ωB97X-D3(BJ) run on the transition state of the gas-phase silylation MoBr4 + Si2Cl6 → Mo(SiCl3)Br3 + SiBrCl3, triplet path finished: length of the developing silicon–bromine bond = 2.96 Å, Mayer bond order of the forming Si-Br bond = 0.18